Computed values

- (101) surface of α-cristobalite SiO2 with 4.9 Q³ silanols/nm², band of the C-N stretch of N bonded to C and Mo (mixed with the skeletal bend at C bonded to three C and N; Mo-N stretch of N bonded to C and Mo; one mode per cell) at the reacting site after the step O-H* + Mo(NtBu)2(NMe2)2 → O-Mo(NtBu)2(NMe2)* + HNMe2, 1.6 nm² supercell: r2SCAN+rVV10 (remark: such values missed their lab check in r2SCAN+rVV10; the product may have lower forms) harmonic wavenumber 1261 cm-1, harmonic wavenumber with D in place of H 1262 cm-1
- otherwise H-terminated Si(001)-2×1, band of the antisymmetric Sn-H stretch of SnH3 bonded to Ge (2 modes per cell) at the reacting site after the step SnH4(g) → SnH3* + H* (at the two atoms of one dimer (bare Ge and bare Ge)), 2.4 nm² supercell: r2SCAN+rVV10 (remark: the product may have lower forms) harmonic wavenumber (intensity-weighted mean) 1910 cm-1, anharmonic wavenumber (Morse estimate) 1846 cm-1, harmonic wavenumber with D in place of H 1358 cm-1